DFT results

| Compound | Symmetry | Method | Result |
|---|---|---|---|
| CrMgNO | P4/mmm | r2SCAN meta-GGA | average Mg Bader charge 1.72 e; average Cr Bader charge 1.66 e; average O Bader charge -1.44 e; average N Bader charge -1.94 e |
| AgCl₇Cs₂ | I4/mmm | r2SCAN+rVV10 | computed minimum direct band gap 1.04 eV |
| As₂BaGa₂ | P2/m | r2SCAN+rVV10 | average Ba Bader charge 1.30 e; average Ga Bader charge 0.48 e; average As Bader charge -1.13 e |
| KCoRhF6 | P312 | r2SCAN+U | electric field gradient Vzz at K -2.31 ×10²¹ V/m²; asymmetry parameter of the electric field gradient at K 0.00; magnitude of the K quadrupole coupling constant 3.36 MHz; max. NQR freq. (K) 1.68 MHz; electric field gradient Vzz at Co 9.68 ×10²¹ V/m²; asymmetry parameter of the electric field gradient at Co 0.00 |
| C₁₄H₁₆CuN₆S₂ | Cmc2₁ | r2SCAN+rVV10 | density 1.60 g/cc |
| Hf₂N₃Sn₃Ti₄ | C2/c | r2SCAN meta-GGA | ωp 3.98 eV; Fermi velocity vF (rms) 4.05 ×10⁵ m/s; ρ0λ product 14.3 ×10⁻¹⁶ Ω m²; minimum unscreened plasma frequency 2.30 eV; plasma frequency along the direction where it is highest 4.66 eV; ρλ product along the best axis 10.9 ×10⁻¹⁶ Ω m² |
| CdCsF₆Pd | Imma | r2SCAN meta-GGA | electric field gradient Vzz at Cs 3.23 ×10²¹ V/m²; asymmetry parameter of the electric field gradient at Cs 0.94; magnitude of the Cs quadrupole coupling constant 0.268 MHz; max. NQR freq. (Cs) 0.052 MHz; electric field gradient Vzz at Cd 10.6 ×10²¹ V/m²; asymmetry parameter of the electric field gradient at Cd 0.78 |
| La5Ir2Ge5 | C2/m | r2SCAN meta-GGA | nearest-neighbour Ir–Ge distance 2.50 Å; nearest-neighbour spacing d(Ge–Ge) 2.73 Å; nearest-neighbour La–Ir distance 3.00 Å; nearest-neighbour La–Ge distance 3.07 Å |